We ran DFT (r2SCAN) on an O vacancy in a stack of monoclinic HfO2(010) between Pt(111) electrodes (2.1 Å from the electrode's outer plane at interface 1, at a site bonded to 2 Hf + 1 Pt, 9.4×10¹³ per cm²) (remark: one site in one model; only its sign was checked against measurements) and found that its change in electron barrier height, ΔΦ_B,n (positive = higher EWF) is -0.23 eV.

We ran RPBE ΔSCF on r2SCAN+rVV10 geometries on an F atom (bonded to Mo, and to Ti of the surface; accepting an H bond from O; one of 3 alike) of intact adsorbed MoF6 on TiN(111) with a mixed O/OH termination (O:OH = 2:1) filling all sites of the next N layer (coverage 1.08 × 10¹⁴ cm⁻²) (remark: not checked against measurements; an idealized termination; may be in another magnetic state; a bond of the surface opens) and found that its F 1s binding energy shift relative to F bonded to Mo in gas-phase MoF6 (work function of the adsorbate-free surface added) is -4.99 eV.

We ran HSE06 on r2SCAN+rVV10 geometries on m-phase HfO2 (P21/c), uncompensated V_O site fraction 3.12% (fully relaxed Hf32O62 supercell) (remark: not checked against measurements) and found that its energy difference from the polar Pca2_1 phase, E − E(Pca2_1) is -60.4 meV per formula unit.

When the gas-phase dissociative ionization e⁻ + Ta(iPr)Cl4 → Ta(iPr)Cl3⁺ (rearranged) + Cl + 2 e⁻ is calculated with PBE0-D3(BJ)//ωB97X-D3(BJ) (remark: not checked against measurements), the thermodynamic threshold (T = 0 K) is 10.34 eV.

We ran r2SCAN-D4//ωB97X-D3(BJ) on the gas-phase dissociative electron attachment e⁻ + BiPh2 → BiPh⁻ + Ph (remark: not checked against measurements) and found that its thermodynamic threshold (T = 0 K) is 0.79 eV.

We ran DFT (r2SCAN) on interstitial F at the coincidence interface of C54 TiSi2(001) with Ru(0001) (most stable site, one solute atom per 0.79 nm², matched at 1:3 surface cells, rotated by 29.9°, Ru strained by 2% and 1.4%, with a the shortest axis and c the longest) (remark: an idealized interface, with no sites tried inside the Ru) and found that its r_min(F–Si) measured from the solute is 1.81 Å, its r_min(F–Ti) measured from the solute is 2.00 Å, its Bader charge of the F solute is -0.96 e and its Voronoi cell volume of the F solute is 10.8 Å^3.

When the reaction Si-O + H2S → Si-SH + H-O of one molecule with one Si-O bond in a-SiO2 (site selected for a low-lying product state, Si–O distance 1.64 Å, first shell of 4 O for the attacked Si and 2 Si for the leaving O, Si–O–Si = 128°) is calculated with r2SCAN+rVV10 (remark: a learned potential made the glass), the ΔZPE of the pre-reaction complex (vs. free molecule + bare glass) is 0.07 eV, the ΔZPE‡ relative to the separated gas molecule and glass host is -0.01 eV and the ZPE correction to the reaction energy (from the gas-phase molecule and pristine glass) is 0.15 eV.

We ran HSE06 on r2SCAN geometries on an O atom (bonded to 4 In; 3.11 Å from the defect) at an O vacancy holding one H (charge +1; as H on metal; the missing O was bonded to 4 In; nearest metals In at 2.0 Å, In at 2.5 Å, In at 2.6 Å, In at 3.0 Å and In at 3.7 Å) in amorphous In2O3 (remark: such values missed their lab check; a learned potential made the glass; the sign means little, as η is near 1) and found that its oxygen-17 quadrupolar coupling C_Q is -3.30 MHz.

When *CO2 → *CO + *O on CH*-precovered Ir(111), 3.9 CH* nm⁻² (1.03 nm² of surface per periodic cell) is calculated with harmonic transition-state theory on optB88-vdW//rev-vdW-DF2 (remark: the same calculation in rev-vdW-DF2 missed its lab check on clean surfaces' barriers), the log10 k_f(200 °C) in s⁻¹ is 2.3, the log10 k_f(300 °C) in s⁻¹ is 3.7, the log10 k_f(400 °C) in s⁻¹ is 4.8, the log10 of the reverse rate constant in s⁻¹ at 300 °C, per site at unit coverages is 3.1 and the decadic logarithm of the reactive sticking coefficient at 300 °C in the absence of blocking by the layer is -7.9.

When the gas-phase reaction Mo(CO)5(OH2) → Mo(CO)5 + H2O is calculated with ωB97M-V//PBE0-D3(BJ) (remark: this method missed its lab check), the bond dissociation enthalpy, ΔH_298 is 73.5 kJ mol⁻¹, the free energy change ΔG for the reaction at 298 K, 1 bar is 39 kJ mol⁻¹, the free energy change ΔG for the reaction at 500 K, 1 bar is 14 kJ mol⁻¹ and the free energy change ΔG for the reaction at 700 K, 1 bar is -11 kJ mol⁻¹.

We ran DFT-LDA on CaTiO3 in its perovskite form ((110) film at +2% biaxial strain, space group Pna21, pseudocubic axes a ≤ b, single domain at 0 K and fixed strain) (remark: the same calculation in r2SCAN+rVV10 missed its lab check; the cell is polar, so this may be a frozen ferroelectric's response; r2SCAN+rVV10 overestimates undoped CaTiO3's permittivity) and found that its lowest principal value of the static dielectric constant κ is 105, its median eigenvalue of the static permittivity tensor ε_s is 151 and its maximum principal static relative permittivity is 154.

When the reaction SiI2* → SiI* + I* on Si-terminated PtSi(011) (axes b < a < c) is calculated with optB88-vdW//rev-vdW-DF2 (remark: the same calculation in rev-vdW-DF2 missed its lab check), the activation energy from the adsorbed reactant is 0.07 eV and the E_TS − E(gas-phase reactant) is -2.25 eV.